Simulation summary

crystal & symmetry & case & theory & remark & result \\
\hline
α-quartz SiO2 & P3221 & C on Si's site next to N on O's site, charge 0, C1 symmetry, local vibrational mode: the 3rd highest of 4, in a phonon gap & DFT (r2SCAN) & may lie within the host's longitudinal optical band & kinetic energy distribution (KED) fraction for one silicon atom 1.74 Å from the defect's nitrogen 0.05; angle of the mode eigenvector to the crystallographic c axis at the defect's carbon atom 80 degrees \\
β-Si3N4 & #176 & H in an interstitial position paired with Ti substituting for Si (H(i)–Ti(Si)), charge -2, Cs symmetry, local vibrational mode: the 5th highest of 7, mostly of atoms other than the defect's H & DFT (r2SCAN) & - & fractional contribution to the mode's kinetic energy from the larger contributor of 2 nitrogen atoms 2.14 Å from the defect's hydrogen 0.35; kinetic energy distribution (KED) fraction for the more weakly contributing of 2 N atoms located 2.14 Å from the defect H 0.33; fraction of the mode's kinetic energy on a nearby Si atom (larger contribution of 2 such atoms) 0.06; normalised kinetic energy distribution (KED) weight of the Si atom contributing less to the mode out of 2 nearby 0.05; fractional contribution of the defect's hydrogen atom to the kinetic energy of the mode 0.05; kinetic energy distribution (KED) fraction for one silicon atom 1.75 Å from the defect's hydrogen 0.04 \\
monoclinic HfO2 & P21/c & Ca on Hf's site next to N on O's site, charge 0, at a 3-fold site of O, C1 symmetry, local vibrational mode: the only one, mainly a stretch of O-N & DFT (r2SCAN) & - & modal KE fraction (O neighbour, 1.38 Å from defect N) 0.50; fractional contribution of the defect's nitrogen atom to the kinetic energy of the mode 0.49 \\
wurtzite GaN & P63mc & B on Ga's site next to a vacancy of Ga, charge -3, C1 symmetry, local vibrational mode: the highest of 6 found about its light atoms, mainly a stretch of N-B & DFT (r2SCAN) & the defect has a further local mode, which wasn't calculated; further local modes may be missing & fractional contribution of the defect's boron atom to the kinetic energy of the mode 0.47; modal KE fraction (N neighbour, 1.51 Å from defect B) 0.45; angle of the mode eigenvector to the crystallographic c axis at the defect's boron atom 69 degrees \\
ZnGaInO4 & #10 & In vacancy paired with N substituting for O (VIn–NO), Ga and Zn ordered in rows, charge +4, C1 symmetry, local vibrational mode: the 4th highest of 5 & DFT (r2SCAN) & the structure may be metastable in r2SCAN & fractional contribution of the defect's nitrogen atom to the kinetic energy of the mode 0.75; modal KE fraction (O neighbour, 1.30 Å from defect N) 0.10; modal KE fraction (O neighbour, 1.24 Å from defect N) 0.07; modal KE fraction (O neighbour, 1.23 Å from defect N) 0.07 \\
alpha-Al2O3 & - & native O interstitial paired with C substituting for Al (O(i)–C(Al)), charge -3, C1 symmetry, local vibrational mode: the 3rd highest of 3 & DFT (r2SCAN) & - & modal KE fraction (O neighbour, 1.27 Å from defect C) 0.39; fractional contribution of the defect's oxygen atom to the kinetic energy of the mode 0.33; fractional contribution of the defect's carbon atom to the kinetic energy of the mode 0.14; modal KE fraction (Al neighbour, 1.86 Å from defect C) 0.07; angle of the mode eigenvector to the crystallographic c axis at the defect's oxygen atom 30 degrees \\
4H-SiC & P63mc & P on Si's site next to interstitial H, 4H polytype, charge 0, Cs symmetry, local vibrational mode: the 5th highest of 5, mostly of atoms other than the defect's H and P, in a phonon gap & DFT (r2SCAN) & - & kinetic energy distribution (KED) fraction for one carbon atom 1.98 Å from the defect's phosphorus 0.61; fraction of the mode's kinetic energy on a nearby Si atom (larger contribution of 2 such atoms) 0.06; normalised kinetic energy distribution (KED) weight of the Si atom contributing less to the mode out of 2 nearby 0.06 \\
monoclinic ZrO2 & - & N substituting for O paired with Cl substituting for O (NO–ClO), charge +3, at a 3-fold site of O, C1 symmetry, local vibrational mode: the only one, mainly a stretch of O-N & DFT (r2SCAN) & - & fractional contribution of the defect's nitrogen atom to the kinetic energy of the mode 0.55; modal KE fraction (O neighbour, 1.38 Å from defect N) 0.44 \\
wurtzite AlN & - & H in an interstitial position paired with an Al vacancy (H(i)–V(Al)), charge 0, Cs symmetry, local vibrational mode: the 3rd highest of 3, a bend or wag of H across its bond to N & DFT (r2SCAN) & the ground state's spin is unsure & fractional contribution of the defect's hydrogen atom to the kinetic energy of the mode 0.83; modal KE fraction (N neighbour, 1.03 Å from defect H) 0.11; angle of the mode eigenvector to the crystallographic c axis at the defect's hydrogen atom 27 degrees \\
zinc-blende GaAs & - & Be substituting for Ga paired with an As-on-Ga antisite defect (BeGa–AsGa), charge -1, Cs symmetry, local vibrational mode: the highest of 3 & DFT (r2SCAN) & - & fractional contribution of the defect's beryllium atom to the kinetic energy of the mode 0.93; modal KE fraction (As neighbour, 2.28 Å from defect Be) 0.03; angle of the mode eigenvector to a ⟨100⟩ axis at the defect's beryllium atom 11 degrees \\
zinc-blende ZnSe & - & H in an interstitial position (H(i)), charge +1, C3v symmetry, local vibrational mode: the 2nd highest of 2, a bend or wag of H across its bond to Se, 2-fold degenerate & DFT (r2SCAN) & - & fractional contribution of the defect's hydrogen atom to the kinetic energy of the mode 0.89; kinetic energy distribution (KED) fraction for one selenium atom 1.47 Å from the defect's hydrogen 0.04 \\
diamond cubic Si & - & H in an interstitial position paired with C at a substitutional site (H(i)–C(Si)), charge -1, C3v symmetry, local vibrational mode: the 2nd highest of 4, a bend or wag of H across its bond to C, 2-fold degenerate & DFT (r2SCAN) & - & fractional contribution of the defect's hydrogen atom to the kinetic energy of the mode 0.91; fractional contribution of the defect's carbon atom to the kinetic energy of the mode 0.08 \\
zinc-blende InP & - & Si substituting for In paired with a P-on-In antisite defect (SiIn–PIn), charge +1, Cs symmetry, local vibrational mode: the 9th highest of 10 found about its light atoms, in a phonon gap & DFT (r2SCAN) & the defect has a further local mode, which wasn't calculated; further local modes may be missing & normalised kinetic energy distribution (KED) weight of the In atom contributing less to the mode out of 2 nearby 0.03; angle of the mode eigenvector to a ⟨110⟩ axis at the defect's silicon atom 13 degrees \\
β-Ga2O3 & C2/m & N on O's site next to interstitial H, charge 0, at a 3-fold site of O, Cs symmetry, local vibrational mode: the 3rd highest of 3, a bend or wag of H across its bond to N & DFT (r2SCAN) & - & fractional contribution of the defect's hydrogen atom to the kinetic energy of the mode 0.94; fractional contribution of the defect's nitrogen atom to the kinetic energy of the mode 0.05 \\
molybdenite (MoS2) & #194 & H in an interstitial position paired with O substituting for S (H(i)–O(S)), 2H polytype, at the measured lattice, charge +1, C3v symmetry, local vibrational mode: the 3rd highest of 3 & DFT (r2SCAN) & - & fractional contribution of the defect's oxygen atom to the kinetic energy of the mode 0.70; fractional contribution of the defect's hydrogen atom to the kinetic energy of the mode 0.04; fraction of the mode's kinetic energy on a Mo atom 2.17 Å from the defect's O atom (largest fraction among 3 such atoms) 0.04; fraction of the mode's kinetic energy on a Mo atom 2.17 Å from the defect's O atom (2nd largest fraction among 3 such atoms) 0.04; 3rd largest fractional contribution to the mode kinetic energy among the 3 Mo neighbors 2.17 Å away from the O of the defect 0.04; angle of the mode eigenvector to the crystallographic c axis at the defect's oxygen atom 0 degrees \\
diamond-cubic Ge & - & N at a substitutional site (NGe), at the measured lattice, charge +1, Td symmetry, local vibrational mode: the only one, 3-fold degenerate & DFT (r2SCAN) & - & fractional contribution of the defect's nitrogen atom to the kinetic energy of the mode 0.89; fraction of the mode's kinetic energy on a Ge atom 2.14 Å from the defect's N atom (largest fraction among 4 such atoms) 0.02; fraction of the mode's kinetic energy on a Ge atom 2.14 Å from the defect's N atom (2nd largest fraction among 4 such atoms) 0.02; 3rd largest fractional contribution to the mode kinetic energy among the 4 Ge neighbors 2.14 Å away from the N of the defect 0.02; 4th largest fractional contribution to the mode kinetic energy among the 4 Ge neighbours 2.14 Å away from the N of the defect 0.02 \\